When MnB4 (P42/nmc) is calculated with r²SCAN, the ρ_calc is 4.60 g/cm³, the decomposition energy ΔEd (compound minus competing phases) is 422 meV/atom, the crystal binding energy relative to isolated atoms is 5.41 eV atom⁻¹ and the N(EF) is 0.19 per eV per atom. When MnB4 (C2/m) is measured, the density is 4.45 g/cm³ (X-ray density).
We ran r²SCAN+rVV10 on Sb3AsO6 (Pc) and found that its ρ_calc is 5.18 g/cm³, its decomposition energy ΔEd (compound minus competing phases) is 34 meV/atom and its crystal binding energy relative to isolated atoms is 4.24 eV atom⁻¹.
When ordered MoTe1.25Se0.75 (R3m) is calculated with r²SCAN+rVV10, the ρ_calc is 7.30 g/cm³, the decomposition energy ΔEd (compound minus competing phases) is 23 meV/atom and the crystal binding energy relative to isolated atoms is 4.17 eV atom⁻¹.
When SnSi2O6 (C2/c) is calculated with r²SCAN, the ρ_calc is 4.12 g/cm³, the decomposition energy ΔEd (compound minus competing phases) is 52 meV/atom and the crystal binding energy relative to isolated atoms is 5.88 eV atom⁻¹.